cubic GaAs, defect pair of an arsenic-on-gallium antisite and a beryllium atom occupying a gallium lattice site, charge +1, Cs symmetry, local vibrational mode: the 3rd highest of 3 by r2SCAN -> share of the mode's kinetic energy (on the defect's Be) 0.93, share of the mode's kinetic energy (on an As 2.35 Å from the defect's Be) 0.03, share of the mode's kinetic energy (on an As 2.31 Å from the defect's Be) 0.03, angle of the motion from a ⟨110⟩ direction (for the defect's Be) 14 degrees
gaseous SeBr4, name: selenium tetrabromide by G0W0@ωB97X-D3(BJ)//ωB97X-D3(BJ) (remark: not checked against measurements) -> binding energy of occupied level 8 (counted from the highest, with levels of like energy grouped) 21.7 eV, binding energy of occupied level 9 (counted from the highest, with levels of like energy grouped) 23.6 eV, binding energy of occupied level 10 (counted from the highest, with levels of like energy grouped) 25.5 eV, binding energy of occupied level 11 (counted from the highest, with levels of like energy grouped) 27.6 eV